{"compound": "clean surface of amorphous HfO2", "system": "ligand transfer O* + COF2 → O-COF* + F*, which hands F to a top Hf atom (originally bonded to 5 O), 1.19 nm² cell", "method": "HSE06-D3(BJ)//r²SCAN+rVV10", "remark": "not checked against measurements; one patch of a glass that a learned potential made", "pre-reaction adsorption energy, negative for a bound state [eV]": -2.15, "ΔE from the separated reactants to the product [eV]": -3.17, "energy of reaction at the most stable site found, referenced to the separated reactants [eV]": -3.35}
{"compound": "amorphous form of InGaZnO4", "system": "In atom (bonded to 5 O; 3.90 Å from the defect) at an O vacancy (charge +2; the missing O was bonded to 1 In, 1 Ga and 2 Zn; nearest metals Zn at 2.2 Å, Zn at 2.4 Å, In at 2.4 Å, Ga at 3.0 Å and In at 3.6 Å)", "method": "r2SCAN", "remark": "such values missed their lab check, which had only other elements; a learned potential made the glass; includes a lasting rearrangement of the glass", "QCC C_Q for In-115 [MHz]": -156, "quadrupolar asymmetry parameter ηQ": 0.38}
{"compound": "OH-terminated α-cristobalite SiO2(101) bearing 4.9 single Si–OH groups per square nanometer", "system": "C atom (in C12H31AlN3; bonded to 3 H and C; 1.6 Å above the adsorbate-free surface's top heavy atom; one of 3 alike) of reacted Al(NEt2)3 (turned into C12H31AlN3 (with H from the slab, on O)), coverage 0.61 per nm²", "method": "r²SCAN ΔSCF on r²SCAN+rVV10 geometries", "remark": "its lab check passed, but had no case like this; other products may be lower", "C 1s BE (vs. E_vac of the adsorbate-free surface, one-point calibration to experiment) [eV]": 290.04}
{"compound": "clean (001) surface of C54-TiSi2", "system": "reaction Hf(NMe2)4 → C8H23HfN4* + H* (by C-H scission; Hf(NMe2)4 = tetrakis(dimethylamido)hafnium) at a full inhibitor layer of pyridine (bound by pyridine → C5H4N* + H*; 3.8 per nm²), less one molecule per cell,, 1.57 nm² cell", "method": "rev-vdW-DF2//r²SCAN+rVV10", "remark": "not checked against measurements; the slab has a lower form", "final-state energy with products adsorbed, relative to reactants at infinite separation [eV]": 0.00}
{"compound": "one Y atom on suspended single-layer 1H-WS2 with two vertically aligned S vacancies, one per face", "method": "RPBE on r²SCAN+rVV10 geometries", "remark": "not checked against measurements", "ΔE‡ for passage through the sheet, relative to the landing site [eV]": 5.77}
{"compound": "bare Mo(110)", "system": "reaction [C6H5N]H* + GaCl3 → [C6H5N]GaCl2* + HCl at a full inhibitor layer of aniline (bound by aniline → C6H6N* + ½ H2; 2.6 per nm²), 1.54 nm² cell, gas at 10 Pa", "method": "transition-state theory on rev-vdW-DF2//r²SCAN+rVV10", "remark": "not checked against measurements; from a constrained structure, not a true saddle; the true top may be higher; with estimated vibrations", "log10 of the site-normalized net reaction rate in s⁻¹ at 150 °C, with competing channels neglected": -10.4, "log10 of the site-normalized net reaction rate in s⁻¹ at 250 °C, with competing channels neglected": -7.1, "log10 of the site-normalized net reaction rate in s⁻¹ at 350 °C, with competing channels neglected": -5.9}
{"compound": "magnesium oxide (MgO)", "system": "Be_Mg defect, neutral, Be relaxed off the site", "method": "HSE06", "minimum principal value of the onsite force-constant tensor Φii of the beryllium atom [eV/Å²]": 7.9, "Be self-force constant in the principal direction of intermediate stiffness [eV/Å²]": 12.7, "largest eigenvalue of the on-site force-constant matrix of Be [eV/Å²]": 12.7}
{"compound": "regular O site near the interface between amorphous In2O3 and amorphous HfO2 on top of it", "system": "0.6 Å into the amorphous In2O3 from interface 1, total charge +1, reaction: O-H → H on another O, sought towards the channel's middle", "method": "HISS + transition-state theory with a kT/h prefactor", "remark": "one path at one site in one model; not checked against measurements", "log10 of the ZPE-corrected forward rate constant in s⁻¹ at 125 °C": 7.9, "log10 of the ZPE-corrected forward rate constant in s⁻¹ at 400 °C": 10.2, "log10 of the ZPE-corrected reverse rate constant in s⁻¹ at 125 °C": 6.0, "log10 of the ZPE-corrected reverse rate constant in s⁻¹ at 400 °C": 9.1}
{"compound": "free-standing (111) slab of polar orthorhombic (Pca21) Hf0.5Zr0.5O2 with 5 cation layers", "system": "polar axis c, Hf and Zr in alternate planes, with 4 × (O added as a peroxide) on each face per 45 Å² cell", "method": "one-shot HSE06 on r²SCAN+rVV10 orbitals and geometries", "remark": "not checked against measurements; the k-mesh can miss a band edge", "electron affinity E_vac − EC (bulk EC, surface with positive bound polarization charge) [eV]": 2.44, "electron affinity χ of the negatively poled surface, referenced to the bulk conduction band minimum [eV]": 3.55}
{"compound": "gaseous Hf(N(SiH3)2)(CH3O)(MeCp)2", "method": "ωB97X-D3(BJ)", "molecular dipole moment [D]": 3.09}
{"compound": "clean Ru(0001)", "system": "band of the symmetric Ru-O stretch of O bonded to three Ru (one mode per cell) at the reacting site after the step MoO2Cl2 → MoOCl2* + O*, 1.0 nm² cell", "method": "r²SCAN+rVV10", "remark": "the product may have lower forms", "⟨d⟩ of the stretching bonds [Å]": 1.987, "axial component of the bond's Cartesian interatomic force constant [eV/Å²]": 9.9}
{"compound": "one Zr atom replacing one Si atom 2.5 Å under the Si-terminated (112) face of MoSi2 in its tetragonal form", "method": "RPBE on rescaled rev-vdW-DF2 geometries", "remark": "the same calculation in rev-vdW-DF2 missed its lab check on pure metals", "ΔE_sub (Zr from Zr(s), Si to Si(s)) [eV]": 1.11, "ΔE_seg (this site minus the equivalent site at 4.4 Å depth) [eV]": -0.20}